Relaxed structures from a DFT study of the reaction CH3* + H* → CH4(g) (recombinative desorption) at facing atoms of two dimer rows (Ge-CH3 and Sn-H) on otherwise clean Ge(001)-2×1

They can include metastable forms and reference structures, such as a clean host or a free molecule. Learned potentials proposed many of the starting structures, and made any amorphous part.

A slab (CGe111H36Sn), relaxed in r2SCAN+rVV10 with the first 64 atoms held:
149
Lattice="16.001 0 0 0 16.001 0 0 0 25" pbc="T T F"
H 2 0.829 6
H 6 0.829 6
H 10.001 0.829 6
H 14.001 0.829 6
H 2 3.171 6
H 6 3.171 6
H 10.001 3.171 6
H 14.001 3.171 6
H 2 4.829 6
H 6 4.829 6
H 10.001 4.829 6
H 14.001 4.829 6
H 2 7.171 6
H 6 7.171 6
H 10.001 7.171 6
H 14.001 7.171 6
H 2 8.83 6
H 6 8.83 6
H 10.001 8.83 6
H 14.001 8.83 6
H 2 11.172 6
H 6 11.172 6
H 10.001 11.172 6
H 14.001 11.172 6
H 2 12.83 6
H 6 12.83 6
H 10.001 12.83 6
H 14.001 12.83 6
H 2 15.172 6
H 6 15.172 6
H 10.001 15.172 6
H 14.001 15.172 6
Ge 2 2 7
Ge 6 2 7
Ge 10.001 2 7
Ge 14.001 2 7
Ge 2 6 7
Ge 6 6 7
Ge 10.001 6 7
Ge 14.001 6 7
Ge 2 10.001 7
Ge 6 10.001 7
Ge 10.001 10.001 7
Ge 14.001 10.001 7
Ge 2 14.001 7
Ge 6 14.001 7
Ge 10.001 14.001 7
Ge 14.001 14.001 7
Ge 0 2 8.414
Ge 4 2 8.414
Ge 8.001 2 8.414
Ge 12.001 2 8.414
Ge 0 6 8.414
Ge 4 6 8.414
Ge 8.001 6 8.414
Ge 12.001 6 8.414
Ge 0 10.001 8.414
Ge 4 10.001 8.414
Ge 8.001 10.001 8.414
Ge 12.001 10.001 8.414
Ge 0 14.001 8.414
Ge 4 14.001 8.414
Ge 8.001 14.001 8.414
Ge 12.001 14.001 8.414
Ge 4.073 0 9.825
Ge 7.996 0 9.818
Ge 12.059 0 9.82
Ge 15.984 0.001 9.832
Ge 4.022 4.004 9.832
Ge 7.959 3.996 9.817
Ge 12.001 3.995 9.816
Ge 15.932 4.001 9.827
Ge 4.07 8 9.827
Ge 7.997 8.001 9.828
Ge 12.047 8 9.821
Ge 15.97 8.001 9.826
Ge 4.023 11.997 9.832
Ge 7.959 12.005 9.817
Ge 12.002 12.006 9.816
Ge 15.932 12 9.827
Ge 2.042 0.001 11.144
Ge 10.032 0.001 11.144
Ge 2.022 8.002 11.131
Ge 1.964 4.008 11.152
Ge 9.978 4.011 11.159
Ge 10.032 8.001 11.163
Ge 1.965 11.995 11.15
Ge 9.978 11.989 11.159
Ge 6.043 0 11.325
Ge 14.021 0 11.331
Ge 5.997 3.994 11.315
Ge 13.953 3.992 11.315
Ge 6.034 8 11.334
Ge 14.01 8 11.326
Ge 5.996 12.007 11.315
Ge 13.953 12.009 11.315
Ge 1.996 2.007 12.545
Ge 10.003 1.997 12.53
Ge 2.001 6.027 12.542
Ge 9.974 6 12.544
Ge 2.002 9.979 12.54
Ge 9.974 10.002 12.546
Ge 1.996 13.997 12.543
Ge 10.003 14.005 12.525
Ge 6.031 1.999 12.783
Ge 13.967 1.999 12.788
Ge 6.103 5.981 12.776
Ge 13.928 5.986 12.771
Ge 6.102 10.019 12.775
Ge 13.928 10.014 12.77
Ge 6.031 14.002 12.785
Ge 13.967 14.001 12.789
Ge 3.989 5.925 14.047
Ge 3.989 10.077 14.047
Ge 3.944 1.823 14.121
Ge 11.892 1.876 14.144
Ge 0.061 2.105 14.117
Ge 8.103 2.136 14.139
Ge 0.022 5.82 14.08
Ge 11.872 6.158 14.148
Ge 11.874 9.84 14.149
Ge 0.024 10.167 14.077
Ge 0.061 13.883 14.117
Ge 8.105 13.863 14.136
Ge 11.89 14.124 14.141
Ge 3.943 14.178 14.121
Ge 8.153 5.958 14.161
Ge 8.151 10.042 14.162
Ge 8.989 -0.001 14.921
Ge 2.987 3.893 14.916
Ge 10.986 4.016 14.904
Ge 0.643 7.994 14.944
Ge 10.986 11.983 14.902
Ge 2.986 12.108 14.918
Ge 0.98 15.994 14.921
Ge 8.792 7.999 15.388
Sn 3.265 8 15.474
Ge 3.376 0 15.748
Ge 0.591 3.983 15.725
Ge 8.612 4.024 15.721
Ge 0.59 12.006 15.725
Ge 8.612 11.976 15.72
Ge 11.38 -0.001 15.753
Ge 11.35 8 15.794
H 6.826 7.996 17.037
H 3.684 8.001 17.14
C 7.91 7.998 17.157
H 8.21 7.11 17.714
H 8.207 8.887 17.714

A slab (CGe111H38Sn), relaxed in r2SCAN+rVV10 with the first 64 atoms held:
151
Lattice="16.001 0 0 0 16.001 0 0 0 25" pbc="T T F"
H 2 0.829 6
H 6 0.829 6
H 10.001 0.829 6
H 14.001 0.829 6
H 2 3.171 6
H 6 3.171 6
H 10.001 3.171 6
H 14.001 3.171 6
H 2 4.829 6
H 6 4.829 6
H 10.001 4.829 6
H 14.001 4.829 6
H 2 7.171 6
H 6 7.171 6
H 10.001 7.171 6
H 14.001 7.171 6
H 2 8.83 6
H 6 8.83 6
H 10.001 8.83 6
H 14.001 8.83 6
H 2 11.172 6
H 6 11.172 6
H 10.001 11.172 6
H 14.001 11.172 6
H 2 12.83 6
H 6 12.83 6
H 10.001 12.83 6
H 14.001 12.83 6
H 2 15.172 6
H 6 15.172 6
H 10.001 15.172 6
H 14.001 15.172 6
Ge 2 2 7
Ge 6 2 7
Ge 10.001 2 7
Ge 14.001 2 7
Ge 2 6 7
Ge 6 6 7
Ge 10.001 6 7
Ge 14.001 6 7
Ge 2 10.001 7
Ge 6 10.001 7
Ge 10.001 10.001 7
Ge 14.001 10.001 7
Ge 2 14.001 7
Ge 6 14.001 7
Ge 10.001 14.001 7
Ge 14.001 14.001 7
Ge 0 2 8.414
Ge 4 2 8.414
Ge 8.001 2 8.414
Ge 12.001 2 8.414
Ge 0 6 8.414
Ge 4 6 8.414
Ge 8.001 6 8.414
Ge 12.001 6 8.414
Ge 0 10.001 8.414
Ge 4 10.001 8.414
Ge 8.001 10.001 8.414
Ge 12.001 10.001 8.414
Ge 0 14.001 8.414
Ge 4 14.001 8.414
Ge 8.001 14.001 8.414
Ge 12.001 14.001 8.414
Ge 4.013 0 9.828
Ge 7.94 0 9.823
Ge 12.012 0 9.828
Ge 15.936 0 9.823
Ge 4.053 3.999 9.824
Ge 7.986 3.996 9.817
Ge 12.053 3.997 9.821
Ge 15.982 3.999 9.822
Ge 4.021 8 9.825
Ge 7.948 8.001 9.826
Ge 12.022 8 9.823
Ge 15.957 8.001 9.83
Ge 4.052 12.002 9.824
Ge 7.986 12.005 9.818
Ge 12.053 12.003 9.821
Ge 15.983 12.003 9.822
Ge 1.963 0 11.148
Ge 2.019 4.012 11.148
Ge 10.022 4.004 11.143
Ge 9.981 8 11.145
Ge 2.019 11.99 11.149
Ge 10.023 11.998 11.144
Ge 9.966 0 11.153
Ge 1.988 8 11.161
Ge 5.977 0 11.329
Ge 13.972 0 11.332
Ge 6.031 3.994 11.315
Ge 14.023 3.997 11.32
Ge 5.979 8 11.333
Ge 13.986 8 11.328
Ge 6.03 12.006 11.315
Ge 14.023 12.003 11.32
Ge 2.005 2.006 12.529
Ge 10.008 2.005 12.537
Ge 2.048 5.996 12.541
Ge 10.045 5.995 12.517
Ge 2.047 10.004 12.54
Ge 10.044 10.005 12.516
Ge 2.005 13.996 12.533
Ge 10.008 13.997 12.54
Ge 6.009 2 12.788
Ge 14.003 2.003 12.79
Ge 5.989 5.981 12.778
Ge 13.972 5.99 12.781
Ge 5.988 10.019 12.779
Ge 13.971 10.01 12.782
Ge 6.01 14 12.787
Ge 14.004 13.998 12.788
Ge 0.09 1.861 14.128
Ge 8.094 1.861 14.136
Ge 3.92 2.11 14.12
Ge 11.921 2.131 14.134
Ge 3.917 5.824 14.125
Ge 11.888 5.909 14.127
Ge 0.086 6.024 14.071
Ge 8.104 6.032 14.067
Ge 0.085 9.977 14.07
Ge 8.103 9.967 14.066
Ge 11.887 10.092 14.126
Ge 3.915 10.177 14.125
Ge 3.923 13.891 14.123
Ge 11.923 13.871 14.136
Ge 0.088 14.14 14.13
Ge 8.092 14.139 14.137
Ge 3.013 0 14.9
Ge 11.022 0 14.918
Ge 1.045 3.95 14.94
Ge 9.048 3.957 14.935
Ge 9.048 12.042 14.933
Ge 1.044 12.051 14.941
Ge 11.324 8.001 15.29
Ge 0.702 8 15.387
Ge 8.827 8 15.358
Sn 3.372 8 15.484
Ge 0.626 0 15.742
Ge 8.631 0 15.748
Ge 3.435 3.962 15.742
Ge 11.429 4.017 15.738
Ge 3.434 12.038 15.741
Ge 11.429 11.983 15.738
H 15.969 8 16.739
H 11.79 8.002 16.761
H 3.889 8.002 17.129
H 7.008 7.997 17.151
C 8.097 8.001 17.183
H 8.447 7.114 17.711
H 8.442 8.892 17.707

A slab (CGe111H36Sn), relaxed in r2SCAN+rVV10 with the first 64 atoms held:
149
Lattice="16.001 0 0 0 16.001 0 0 0 25" pbc="T T F"
H 2 0.829 6
H 6 0.829 6
H 10.001 0.829 6
H 14.001 0.829 6
H 2 3.171 6
H 6 3.171 6
H 10.001 3.171 6
H 14.001 3.171 6
H 2 4.829 6
H 6 4.829 6
H 10.001 4.829 6
H 14.001 4.829 6
H 2 7.171 6
H 6 7.171 6
H 10.001 7.171 6
H 14.001 7.171 6
H 2 8.83 6
H 6 8.83 6
H 10.001 8.83 6
H 14.001 8.83 6
H 2 11.172 6
H 6 11.172 6
H 10.001 11.172 6
H 14.001 11.172 6
H 2 12.83 6
H 6 12.83 6
H 10.001 12.83 6
H 14.001 12.83 6
H 2 15.172 6
H 6 15.172 6
H 10.001 15.172 6
H 14.001 15.172 6
Ge 2 2 7
Ge 6 2 7
Ge 10.001 2 7
Ge 14.001 2 7
Ge 2 6 7
Ge 6 6 7
Ge 10.001 6 7
Ge 14.001 6 7
Ge 2 10.001 7
Ge 6 10.001 7
Ge 10.001 10.001 7
Ge 14.001 10.001 7
Ge 2 14.001 7
Ge 6 14.001 7
Ge 10.001 14.001 7
Ge 14.001 14.001 7
Ge 0 2 8.414
Ge 4 2 8.414
Ge 8.001 2 8.414
Ge 12.001 2 8.414
Ge 0 6 8.414
Ge 4 6 8.414
Ge 8.001 6 8.414
Ge 12.001 6 8.414
Ge 0 10.001 8.414
Ge 4 10.001 8.414
Ge 8.001 10.001 8.414
Ge 12.001 10.001 8.414
Ge 0 14.001 8.414
Ge 4 14.001 8.414
Ge 8.001 14.001 8.414
Ge 12.001 14.001 8.414
Ge 4.008 0 9.821
Ge 7.933 0 9.823
Ge 12.019 0 9.83
Ge 15.941 0 9.819
Ge 4.043 3.999 9.823
Ge 7.979 4.003 9.827
Ge 12.071 4.001 9.824
Ge 15.997 3.997 9.818
Ge 4 8 9.827
Ge 7.924 8.001 9.824
Ge 12.036 8 9.824
Ge 15.96 8.001 9.83
Ge 4.042 12.002 9.823
Ge 7.979 11.999 9.828
Ge 12.071 12 9.824
Ge 15.997 12.005 9.818
Ge 1.967 0 11.142
Ge 9.964 0 11.144
Ge 10.036 3.995 11.139
Ge 9.974 8.001 11.116
Ge 10.036 12.008 11.141
Ge 2.019 4.018 11.162
Ge 1.976 8.001 11.182
Ge 2.019 11.985 11.162
Ge 5.967 0 11.323
Ge 13.98 0 11.331
Ge 6.013 3.996 11.319
Ge 14.044 3.994 11.318
Ge 5.957 8 11.334
Ge 13.992 8 11.332
Ge 6.012 12.004 11.32
Ge 14.043 12.006 11.318
Ge 1.998 1.998 12.522
Ge 10.006 2.004 12.541
Ge 10.004 6.015 12.516
Ge 10.005 9.987 12.515
Ge 1.999 14.003 12.526
Ge 10.007 13.999 12.544
Ge 2.036 5.996 12.567
Ge 2.035 10.006 12.566
Ge 5.979 1.998 12.783
Ge 14.032 2 12.789
Ge 5.923 5.986 12.781
Ge 14.067 5.987 12.778
Ge 5.923 10.014 12.782
Ge 14.066 10.013 12.78
Ge 5.978 14.002 12.782
Ge 14.032 13.999 12.787
Ge 0.109 1.877 14.138
Ge 8.069 1.851 14.12
Ge 3.901 2.118 14.125
Ge 11.937 2.117 14.117
Ge 11.958 5.839 14.078
Ge 8.043 6.009 14.053
Ge 8.043 9.987 14.053
Ge 11.957 10.164 14.079
Ge 3.903 13.883 14.128
Ge 11.94 13.885 14.119
Ge 0.108 14.122 14.139
Ge 8.067 14.144 14.121
Ge 3.881 5.876 14.166
Ge 0.119 6.155 14.161
Ge 0.12 9.844 14.161
Ge 3.878 10.126 14.166
Ge 3.008 0 14.902
Ge 11.024 0 14.918
Ge 9.012 3.945 14.925
Ge 1.019 4.01 14.911
Ge 11.229 8 14.9
Ge 1.019 11.988 14.912
Ge 9.012 12.05 14.925
Ge 8.754 7.997 15.305
Sn 3.17 8.001 15.547
Ge 0.623 -0.001 15.748
Ge 3.4 3.973 15.73
Ge 11.408 3.997 15.724
Ge 3.4 12.028 15.732
Ge 11.409 12.004 15.724
Ge 8.628 15.998 15.739
Ge 0.426 7.999 15.854
H 3.988 8.004 17.075
C 8.247 8 17.201
H 7.16 7.996 17.272
H 8.646 7.112 17.69
H 8.641 8.893 17.686

A slab (CGe111H36Sn), relaxed in r2SCAN+rVV10 with the first 64 atoms held:
149
Lattice="16.001 0 0 0 16.001 0 0 0 25" pbc="T T F"
H 2 0.829 6
H 6 0.829 6
H 10.001 0.829 6
H 14.001 0.829 6
H 2 3.171 6
H 6 3.171 6
H 10.001 3.171 6
H 14.001 3.171 6
H 2 4.829 6
H 6 4.829 6
H 10.001 4.829 6
H 14.001 4.829 6
H 2 7.171 6
H 6 7.171 6
H 10.001 7.171 6
H 14.001 7.171 6
H 2 8.83 6
H 6 8.83 6
H 10.001 8.83 6
H 14.001 8.83 6
H 2 11.172 6
H 6 11.172 6
H 10.001 11.172 6
H 14.001 11.172 6
H 2 12.83 6
H 6 12.83 6
H 10.001 12.83 6
H 14.001 12.83 6
H 2 15.172 6
H 6 15.172 6
H 10.001 15.172 6
H 14.001 15.172 6
Ge 2 2 7
Ge 6 2 7
Ge 10.001 2 7
Ge 14.001 2 7
Ge 2 6 7
Ge 6 6 7
Ge 10.001 6 7
Ge 14.001 6 7
Ge 2 10.001 7
Ge 6 10.001 7
Ge 10.001 10.001 7
Ge 14.001 10.001 7
Ge 2 14.001 7
Ge 6 14.001 7
Ge 10.001 14.001 7
Ge 14.001 14.001 7
Ge 0 2 8.414
Ge 4 2 8.414
Ge 8.001 2 8.414
Ge 12.001 2 8.414
Ge 0 6 8.414
Ge 4 6 8.414
Ge 8.001 6 8.414
Ge 12.001 6 8.414
Ge 0 10.001 8.414
Ge 4 10.001 8.414
Ge 8.001 10.001 8.414
Ge 12.001 10.001 8.414
Ge 0 14.001 8.414
Ge 4 14.001 8.414
Ge 8.001 14.001 8.414
Ge 12.001 14.001 8.414
Ge 4.014 0 9.827
Ge 7.939 0 9.821
Ge 12.012 0 9.826
Ge 15.937 0 9.821
Ge 4.052 4 9.824
Ge 7.988 3.996 9.817
Ge 12.051 3.998 9.822
Ge 15.984 3.999 9.822
Ge 4.022 8 9.828
Ge 7.949 8.001 9.829
Ge 12.022 8 9.824
Ge 15.956 8.001 9.832
Ge 4.052 12.001 9.824
Ge 7.989 12.005 9.817
Ge 12.051 12.003 9.823
Ge 15.985 12.002 9.822
Ge 1.964 0 11.144
Ge 9.966 -0.001 11.148
Ge 10.023 4.004 11.15
Ge 2.018 4.011 11.152
Ge 1.987 8 11.165
Ge 9.983 8 11.15
Ge 2.019 11.991 11.153
Ge 10.023 11.997 11.151
Ge 5.977 0 11.329
Ge 13.973 0 11.328
Ge 6.031 3.99 11.311
Ge 14.024 3.994 11.318
Ge 5.981 8 11.337
Ge 13.985 8 11.328
Ge 6.031 12.01 11.311
Ge 14.024 12.006 11.318
Ge 2.004 2.002 12.529
Ge 10.007 2.001 12.533
Ge 10.039 6.002 12.531
Ge 10.039 9.998 12.529
Ge 2.005 14 12.532
Ge 10.007 14 12.536
Ge 2.06 6.002 12.551
Ge 2.06 9.999 12.55
Ge 6.009 1.999 12.787
Ge 14.005 2 12.787
Ge 5.994 5.975 12.775
Ge 13.974 5.988 12.777
Ge 5.994 10.025 12.775
Ge 13.974 10.012 12.777
Ge 6.01 14.001 12.786
Ge 14.005 14.001 12.785
Ge 0.09 1.857 14.126
Ge 8.094 1.858 14.133
Ge 3.92 2.11 14.119
Ge 11.922 2.126 14.126
Ge 3.932 5.814 14.13
Ge 11.901 5.908 14.131
Ge 0.076 6.033 14.079
Ge 8.096 6.03 14.079
Ge 0.076 9.967 14.079
Ge 8.096 9.97 14.077
Ge 11.9 10.093 14.13
Ge 3.931 10.187 14.129
Ge 3.923 13.892 14.121
Ge 11.924 13.876 14.128
Ge 0.088 14.143 14.127
Ge 8.092 14.143 14.135
Ge 3.014 0 14.9
Ge 11.022 0 14.916
Ge 1.04 3.952 14.927
Ge 9.05 3.954 14.925
Ge 1.039 12.048 14.927
Ge 9.05 12.047 14.924
Ge 11.34 8.001 15.308
Ge 0.708 8 15.414
Ge 8.832 8 15.363
Sn 3.407 8.001 15.48
Ge 0.627 0 15.743
Ge 8.631 0 15.75
Ge 3.426 3.957 15.743
Ge 11.43 4.009 15.729
Ge 3.425 12.043 15.742
Ge 11.43 11.993 15.729
H 3.931 8.002 17.123
H 6.988 7.999 17.128
C 8.076 8.001 17.178
H 8.417 7.113 17.71
H 8.414 8.89 17.708
